Computed values

r2SCAN on r2SCAN+rVV10 geometries run on HfO2 (amorphous, 6.7 surface OH per nm²), surface O atom (bonded to H and Hf, and to Al of the adsorbate; donating an H bond to O; level with the adsorbate-free surface's top heavy atom) beside reacted Al(NMe2)3 (turned into C6H19AlN3 (with H from the slab, on Hf and O)), 0.84 nm⁻² coverage (remark: one small patch, and a learned potential made the glass; other products may be lower) finished: Bader effective charge of oxygen in the ground state = -1.49 e, net Bader charge of the core-ionized oxygen atom, core-hole charge included = -0.86 e
r²SCAN run on corundum (Al2O3), (Zn_Al + Zr_Al) complex, charge 0, atom: O with 2 Al at 1.84 Å, 1 Zr at 2.07 Å and 1 Zn at 2.30 Å, 2.1 Å from the defect finished: ground-state partial charge on oxygen from Bader analysis = -1.53 e, O Bader charge variation ΔQ with respect to the perfect lattice = 0.15 e